First-principles data

VNbS3 in P-1, No. 2 was studied in r2SCAN+rVV10, where its largest atomic moment equals 1.95 μB, its magnetisation equals 0.00 T, its size of the spin polarisation at Fermi level equals 0.00 % and its lead of parallel spins over the best other order equals -34 meV per magnetic atom.

Experimentally, CrNdO3 (Pnma) has an ordered moment of 2.6 μB (orthorhombic perovskite, for Cr, neutron diffraction). CrNdO3 in Pnma, No. 62 was studied in DFT-r2SCAN (remark: 4f moments left out), where its largest atomic moment equals 2.34 μB, its magnetisation equals 0.00 T and its lead of parallel spins over the best other order equals -59 meV per magnetic atom.